According to r2SCAN meta-GGA, C_Si at the (101) twin boundary in C54 TiSi₂ (occupying the Si site 1.2 Å away from the GB plane, solute areal density 1/(0.80 nm²), shortest axis a, longest axis c) (remark: not checked against measurements) has a segregation energy from a substitutional site in bulk TiSi2 (negative if bound) of -0.42 eV.